1. interstitial H in amorphous InGaZnO4 of low density (5.53 g/cm³), mean over sites: HSE06 (relaxed in HSE06) (remark: a learned potential made the glass; not checked against measurements; the RPA puts such levels lower in energy; some of its traps are shallow in r2SCAN, and may ionise in a larger cell) (1+/1-) level's depth below the conduction band minimum -0.43 eV, thermodynamic transition level ε(+1/-1) measured downwards from the CBM, after any downhill hop in each charge state -0.45 eV